We ran r²SCAN+rVV10, averaged at 300 K on CsTlGe2I6 (R3) and found that its average effective mass of holes is 0.17 m_0.
We ran r²SCAN, averaged at 300 K on LiBiO2 (C2/c) and found that its average effective mass of holes is 2.15 m_0.
When NbW2HSe6 (Cm) is calculated with r²SCAN, averaged at 300 K, the average effective mass of holes is 0.81 m_0.
We ran r²SCAN+rVV10, averaged at 300 K on rhombohedral AgInS2 (R-3m, no. 166) and found that its average effective mass of holes is 0.49 m_0.
We ran r²SCAN+rVV10, averaged at 300 K on tetragonal TlAgSe (P4/nmm, no. 129) and found that its average effective mass of holes is 0.56 m_0.
When monoclinic Ge2HBr·2H2O (Cm, no. 8) is calculated with r²SCAN+rVV10, averaged at 300 K, the average effective mass of holes is 0.56 m_0.
When rhombohedral LuCu2Se2I (R3m, no. 160) is calculated with a calculation of effective masses (r²SCAN on HSE06's structure, without spin-orbit coupling), the average effective mass of holes is 0.894 m_0, the electron density-of-states effective mass is 3.523 m_0, the m*e along the lightest axis is 0.434 m_0, the electron effective mass in the heaviest direction is 22.752 m_0, the CB to CB+1 separation ΔE at the CBM k-point is 1.04 eV and the DOS effective mass md* for holes is 1.739 m_0.
When rhombohedral SrMg4Sb2Te2 (R-3m, no. 166) is calculated with r²SCAN, averaged at 300 K, the average effective mass of holes is 0.99 m_0.
When cubic Cs2LuAuI6 (Fm-3m, no. 225) is calculated with r²SCAN+rVV10, averaged at 300 K, the average effective mass of holes is 0.62 m_0.
When orthorhombic RbScZnPo3 (Cmcm, no. 63) is calculated with r²SCAN+rVV10, averaged at 300 K, the average effective mass of holes is 0.27 m_0.
We ran r²SCAN, averaged at 300 K on monoclinic NaCuO2 (C2/m, no. 12) and found that its average effective mass of holes is 3.111 m_0.
We ran r²SCAN+rVV10, averaged at 300 K on orthorhombic ScTeBr (Pmmn, no. 59) and found that its average effective mass of holes is 0.40 m_0.